DFT results

Compound & Space group & Functional & Volume [Å³/atom] \\
\hline
CrBe$_3$ & Pm$\bar{3}$m & PBE & 8.8 \\
YRuSi & Pnma & r2SCAN & 17.9 \\